Computed values

Ag2AsIn (Pmm2, No. 25) was studied in r²SCAN+rVV10, where its volume equals 22.6 Å³/atom. Within DFT (r2SCAN), B2Ru3Ti (Cmc2_1, No. 36) is found to have a volume of 11.4 Å³/atom.